In₅AgTe₈ (P4̄2m, no. 111) / r2SCAN+rVV10 / cell volume per atom 34.9 Å^3/atom
Nb₃Al₂Li₃O₁₂ (R3̄, no. 148) / r2SCAN / cell volume per atom 9.6 Å^3/atom
AlPS₄ (P4̄2c, no. 112) / r2SCAN+rVV10 / enthalpy of formation -0.69 eV per atom
CdOsCaH₆ (F4̄3m, no. 216) / HSE06 / computed band gap 4.20 eV
Sn₂OS (P4/nmm, no. 129) / optB86b-vdW / cell volume per atom 22.1 Å^3/atom
BaTl₂Te₂ (P3̄m1, no. 164) / r2SCAN+rVV10 / cell volume per atom 40.1 Å^3/atom
Tl2Cu2TiSe4 (P42/mcm), temperature: 300 / Boltzmann equation in PET-MAD, on a structure that the potential relaxed and DFT didn't / average lattice thermal conductivity at room temperature from the Boltzmann transport equation with a machine-learned potential 0.45 W/m·K / BTE-calculated κ_latt in the direction of easiest heat flow at room temperature (ML interatomic potential) 0.57 W/m·K / lattice contribution to the thermal conductivity at room temperature, minimized over direction (Boltzmann equation, ML interatomic potential) 0.21 W/m·K / lattice thermal conductivity anisotropy ratio κ_max/κ_min at room temperature (BTE, machine-learned potential) 2.72 / isotopically pure mean κL at room temperature (MLIP, BTE) 0.45 W/m·K / average fractional linewidth Γ/ω at room temperature from the phonon BTE with an ML potential 7.1 %
IrSb (P63/mmc) / r2SCAN / cell volume per atom 19.5 Å^3/atom
BaSb2S4 (Imm2) / r2SCAN+rVV10 / computed minimum direct energy gap 0.41 eV
1H-AlCaSi / r2SCAN / smallest principal value of ħω_p 3.56 eV / total solar absorptance of a smooth, flat surface 55 % / localized surface plasmon resonance quality factor −ε1/ε2 at 633 nm 0.00 / reflectivity at 633 nm 32 % / visible light transmittance of a film 10 nm thick 43 % / reflectance difference between polarizations at 633 nm 19 points
RbSbP₂S₆ (P2₁, no. 4) / r2SCAN+rVV10 / maximum thickness-mode coupling k_t² for longitudinal bulk acoustic waves 4.7 % / piezoelectric charge coefficient d33 along the direction of its maximum 20.2 pC/N / highest longitudinal piezoelectric stress constant 0.84 C/m² / highest e31,f of a substrate-clamped film 0.58 C/m² / maximum piezoelectric voltage constant g33 87.7 mV m/N / maximum piezoelectric energy-harvesting FOM (e31,f)²/(ε_0ε_r) 2.0 GPa
Na2GeWN4 (Pmn21) / r2SCAN / density 5.27 g/cm³ / decomposition energy (negative if stable) 19 meV/atom / atomization energy per atom 4.62 eV per atom